bcc W(110) / C54 TiSi2(001) junction, bottom first and top last, 11:4 matched surface cells, strain ε$_{max}$ = 1.7%, close-packed directions offset by 12° from each crystal to the one above, unit cell with a shortest and c longest / DFT (PBEsol) (remark: the same calculation in r2SCAN missed its lab check; an idealized interface) / W$_{adh}$, TiSi$_{2}$ on W: 4.50 J/m^2
dissociation of adsorbed AlH$_{2}$(CH$_{3}$CH(CH$_{3}$)O) into adsorbed AlH$_{2}$ and adsorbed CH$_{3}$CH(CH$_{3}$)O on Al-terminated Al$_{3}$Ti(110) / optB88-vdW//rev-vdW-DF2 (remark: this method puts whole depositions too far uphill) / ΔE$_{rxn}$ (species adsorbed separately): 0.43 eV
chlorinated (-111) facet of m-HfO$_{2}$ carrying 9.2 Cl per square nanometre, reaction Hf(tfac)* + 3 Cl* → Hf vacancy + HfCl3(tfac)(g) (tfac = trifluoroacetylacetonate) at a top Hf atom (originally bonded to 4 O and 3 Cl), cell area 1.31 nm² / HSE06-D3(BJ)//r²SCAN+rVV10 (remark: not checked against measurements; includes the strain of a crowded layer; may include a rearrangement of the surface) / energy change on desorption of the etch product: 2.43 eV
amorphous mixed oxide of indium, gallium and zinc in the atomic proportions 3:1:1, O atom (bonded to 3 In and 1 Zn; 3.09 Å from the defect) at an O vacancy holding two H (charge +2; as one H on metal and a hydroxyl; the missing O was bonded to 2 In and 2 Zn; nearest metals In at 2.0 Å, Zn at 2.2 Å, In at 2.4 Å, Zn at 2.7 Å and Zn at 3.1 Å) / DFT (r2SCAN) (remark: such values missed their lab check; a learned potential made the glass) / ¹⁷O quadrupolar coupling constant C_Q: 3.24 MHz / η$_{Q}$: 0.62
adsorbate-free W(110), surface W atom (bonded to H and 10 W, and to C of the adsorbate; level with the adsorbate-free surface's top heavy atom; one of 2 alike) beside reacted ZnEt2 (split into C2H5Zn (on W) and C2H5 (on W)), adsorbed at an areal density of 0.88/nm² / r²SCAN on r²SCAN+rVV10 geometries (remark: other products may be lower) / Bader charge on W in the ground state: 0.11 e / W Bader charge (core-hole state, incl. hole charge): -0.47 e
rhombohedral aluminum carbide in R-3m, No. 166 / rev-vdW-DF2 (remark: not checked against measurements) / enthalpy of formation at 298 K (harmonic approximation): -0.192 eV/atom
C-type yttrium oxide, H at an interstitial site neighboring a F-for-O substitution, energetically preferred configuration in each charge state / hybrid DFT (HSE06) (remark: the pair may not be bound; not checked against measurements) / lowest of the three principal elastic dipole components, charge +2, Fermi level pinned to the VBM (positive = lattice dilation): 2.7 eV / intermediate principal component of the defect elastic dipole in charge state +2, Fermi energy at the valence-band maximum, positive for a defect that expands the host: 4.8 eV / highest elastic dipole principal value for the defect with charge +2, Fermi level at the top of the valence band (expansion positive): 6.5 eV
reaction Mo(Cp)* → Mo* + (Cp)* on Mo(111) / harmonic transition-state theory on rev-vdW-DF2 (remark: this method missed its lab check on barriers; DFT didn't follow the whole path) / log10(k$_{1}$/s⁻¹), forward step, T = 200 °C: 1.1 / log10(k$_{1}$/s⁻¹), forward step, T = 300 °C: 3.0 / log10(k$_{1}$/s⁻¹), forward step, T = 400 °C: 4.4 / 300 °C reverse rate constant per site at unit coverages, log10(k/s⁻¹): 7.4
amorphous mixed oxide of indium, gallium and zinc in the atomic proportions 2:1:1, O atom (bonded to 2 In and 1 Ga at 1.86 to 2.14 Å), melt-quench model no. 1, without defects / r²SCAN with semicore states (remark: such values missed their lab check; a learned potential made the glass) / ¹⁷O quadrupolar coupling constant C_Q: 5.80 MHz
ScHI$_{2}$* on Al/Sc-terminated Al$_{3}$Sc(111) / rev-vdW-DF2 / net charge of the adsorbed species by Bader analysis: -0.68 e / ΔΦ (after minus before adsorption) at one adsorbate per 1.16 nm²: 0.07 eV / largest harmonic frequency of the adsorbed species: 1113 cm^-1
amorphous InGaO_x (In/Ga = 1/5), Ga atom (bonded to 5 O at 1.89 to 2.14 Å), melt-quench model no. 2, without defects / r²SCAN with semicore states (remark: such values missed their lab check; a learned potential made the glass) / ⁷¹Ga QCC (C_Q): -22.3 MHz
adsorbed MoOCl$_{3}$ on tetragonal MoSi$_{2}$(112) (Si termination, 12.1 O/nm² preadsorbed), A = 1.24 nm² / r²SCAN+rVV10//rev-vdW-DF2 (remark: the same calculation in rev-vdW-DF2 missed its lab check on clean surfaces; the surface itself rearranges; it may split as it lands; the layer has a lower arrangement that the search missed; may include a further rebuilding of the surface) / chemisorption or physisorption energy (negative if bound): -0.70 eV